Ag₃Tl₃Te₄Se₂ in C2/m was studied in LDA, where its density of states within about 0.4 eV of the Fermi level equals 0.601 states/eV per atom.

Within HSE, ScRuCo2C in P4/mmm (+2% biaxial strain in the (001) plane, other dimensions held) (remark: doubtful) is found to have an energy relative to the unstrained cell of 11.62 meV/atom and a mean in-plane stress, positive in tension of 7.493 GPa.

Within r²SCAN, Ba₄P₂O in Cmce is found to have a lattice constant a of 7.170 Å, a lattice constant b of 16.62 Å, a lattice constant c of 7.495 Å, a density of 4.663 g/cm³, a mean distance to the nearest neighbour of 2.880 Å and a shortest distance from O to its first shell of neighbours of 2.610 Å.

Zr₂Zn₂Al₃In in Fmmm was studied in HSE, where its longitudinal speed of sound in a polycrystal equals 5.893 km/s, its transverse speed of sound in a polycrystal equals 3.585 km/s and its elastic Debye temperature equals 452.7 K.

Al₆PAs₃Sb₂ in P3m1 was studied in HISS, where its computed band gap equals 1.50 eV.

AgZn₂InS₄ in I4̄2m was studied in HSE12s, where its computed smallest direct gap equals 2.338 eV.

Within GGA-PBEsol, pyrite-type palladium dinitride in Pa3̄ is found to have a shear modulus (Hill average) of 83.99 GPa, a Young's modulus (Hill average) of 179.7 GPa, an elastic constant C11 of 239.3 GPa, an elastic constant C12 of -15.26 GPa, an elastic constant C44 of 63.20 GPa and a Poisson's ratio (Hill average) of 0.070.

Within HISS, Pd₂AgSb in Fm3̄m is found to have a volume of 16.9 Å³ per atom.

TlTeH in P-1 was studied in TASK (remark: doubtful: the gap is so narrow that the bands may be inverted), where its electron effective mass equals 0.30 electron masses.

Rb₃NaLiI₅ in Imm2 was studied in r²SCAN (remark: doubtful), where its hole mass (harmonic mean over directions) equals 1.063 m_e.

GaAlSSe₂ in Cc (biaxial ε_∥ = -4.5%, (001) plane) was studied in LDA, where its energy relative to the unstrained cell equals 34.00 meV/atom and its mean in-plane stress, positive in tension equals -5.953 GPa.

Within mTASK, Ga₆AlP₃As₄ in R3m is found to have a computed smallest direct gap of 1.980 eV.

La₂Pb₂SO₃Cl₂ in Pm was studied in GGA-PBEsol, where its highest zone-centre vibration of the computed cell equals 436.8 cm⁻¹.

CdCu₂SnTe₃Se in Cm was studied in HSE, where its formation energy equals -0.38 eV per atom.

Co₂RuSi₂ in I4/mmm (+2% biaxial (001) strain at constant perpendicular cell length) was studied in r²SCAN+rVV10, where its magnetic moment equals 0.36 μB per atom.

In₄AlPAs₄ in R3m was studied in PET-OMat-S (machine-learned potential), where its elastic constant C44 equals 25.59 GPa, its Poisson's ratio (Hill average) equals 0.272, its Vickers hardness (empirical estimate) equals 4.320 GPa, its longitudinal speed of sound in a polycrystal equals 4.316 km/s, its transverse speed of sound in a polycrystal equals 2.417 km/s and its elastic Debye temperature equals 264.7 K.

Within r²SCAN, Ba₃CaZn₄Ge₄ in C2/m is found to have a volume of 26.2 Å³ per atom.

Within WC, Ta₂AuMg in P4/mmm is found to have a computed band gap of 0.00 eV.

luzonite-type In₀.₂₅Ga₀.₇₅P was studied in evGW@r²SCAN, where its computed smallest direct gap equals 2.244 eV.

Within LDA, Sn₃PbSi in R3m is found to have a computed band gap of 0.00 eV.

MoPt₈ in I4/mmm was studied in r²SCAN+SOC, where its density of states within about 0.2 eV of the Fermi level equals 0.951 states/eV per atom.

Within MACE-MPA-0 (machine-learned potential), Mg₂HgZn₂O₅ in R3m is found to have a shear modulus (Hill average) of 33.44 GPa, a Young's modulus (Hill average) of 90.66 GPa, an elastic constant C11 of 160.4 GPa, an elastic constant C12 of 75.96 GPa, an elastic constant C13 of 67.05 GPa and an elastic constant C33 of 203.2 GPa.

Within GLLB-SC, ScAlCO in P63mc (+1.6% uniaxial strain along [1-100]) is found to have a computed smallest direct gap of 3.584 eV.

MgWRh₂ in P4/mmm (+4.5% biaxial (100) strain at constant perpendicular cell length) was studied in GGA-PBEsol, where its lowest optical phonon at the zone centre (negative if imaginary) equals 113.2 cm⁻¹.